Compound	Symmetry	Case	Theory	Remark	γ_surf [J/m^2]
NbTi₂C₃ (112̄0)	P3̄m1, No. 164	9.2 Å thick layer	LDA	doubtful: it includes the strain energy of another functional's geometry	4.09
MoZn₃ (111)	Pm3̄m, No. 221	11.0 Å thick layer	MS1	doubtful: it includes the strain energy of another functional's geometry	2.04